Calculations on MgCdO₂ (#160) (+3.6% (0001) biaxial strain, out-of-plane dimension fixed) with B1WC yield a computed smallest valence-to-conduction band gap at the same k-point of 1.946 eV.